First-principles data

Formula	Space group	Method	Remark	Mixing enthalpy with respect to Fm-3m Ba2AlBiO6 and Fm-3m Pb2AlBiO6 [meV atom⁻¹]
BaPbAlBiO6	No. 216	LDA	doubtful: it includes the strain energy of another functional's geometry	-0.608